DFT results

Task: estimate the GGA-PBEsol result for KLaSn2O6 in P4/mmm.
Answer: density 6.354 g/cm³, mean distance to the nearest neighbour 2.183 Å, lattice constant a 4.045 Å, lattice constant c 8.169 Å and mean distance from the Sn site to its 6 nearest neighbours 2.045 Å

Task: estimate the PBE+D3(BJ) result for ordered GaTe0.5Se0.5 in P-3m1 (remark: doubtful).
Answer: mean electron effective mass 0.08 electron masses

Task: estimate the MACE-MPA-0 (machine-learned potential) result for WNi2Al in Fm-3m.
Answer: shear modulus (Hill average) 33.85 GPa, Young's modulus (Hill average) 96.07 GPa, elastic constant C11 205.6 GPa, elastic constant C12 194.6 GPa, elastic constant C44 88.28 GPa and Poisson's ratio (Hill average) 0.419

Q: What does vdW-DF-C09 give for ZnNiBi2 in P-3m1?
A: The bulk modulus is 80 GPa.

Task: estimate the GGA-PBE result for Ca2Rh3Co2B4 in Fmmm.
Answer: largest spin moment on one atom 0.000 μB

Task: estimate the GGA-PBEsol result for NaBiZr2O6 in R3 (-1% biaxial strain in the (10-10) plane).
Answer: lowest optical phonon at the zone centre (negative if imaginary) 116.2 cm⁻¹, mean electronic relative permittivity 5.313 and long-wavelength refractive index (mean over directions) 2.305

Q: What does PBE+D3(BJ)+SOC give for cesium iodide in Fm-3m (+1.5% biaxial strain in the (001) plane)?
A: The hole mass (harmonic mean over directions) is 1.091 m_e, the energy relative to the unstrained cell is 2.160 meV/atom and the mean in-plane stress, positive in tension is 0.385 GPa.

Task: estimate the DFT-LDA result for W2In2PSi in Amm2.
Answer: formation energy 0.03 eV per atom

Task: estimate the GGA-PBE result for TiZr2NbSi4 in Pmmm.
Answer: density of states within about 0.2 eV of the Fermi level 0.527 states/eV per atom

Q: What does r²SCAN give for ordered NaMnP0.25As0.75 in Pmm2 (spins ferromagnetic)?
A: The net magnetic moment is 0.80 μB per atom.

Q: What does GW (G₀W₀@PBE) give for MoAsF in R3m (+2.25% uniaxial strain along [1-100], other dimensions held)?
A: The calculated smallest direct gap is 1.831 eV.

Task: estimate the PBE+D3(BJ) result for GaSbTe3 in R3m.
Answer: volume 28.6 Å³ per atom